Calculated properties

monoclinic MnFe$_{3}$ (No. 10)
functional: PET-OMat-S (machine-learned potential)
shear modulus (Hill average): 80.61 GPa
Young's modulus (Hill average): 209.1 GPa
Poisson's ratio (Hill average): 0.297
longitudinal speed of sound in a polycrystal: 5.815 km/s
transverse speed of sound in a polycrystal: 3.125 km/s
elastic Debye temperature: 464.5 K

rhombohedral La$_{2}$FeAlO$_{6}$ (No. 148)
functional: MACE-MPA-0 (machine-learned potential)
shear modulus (Hill average): 81.06 GPa
Young's modulus (Hill average): 208.9 GPa
elastic constant C11: 283.0 GPa
elastic constant C12: 123.0 GPa
elastic constant C13: 93.87 GPa
elastic constant C33: 293.5 GPa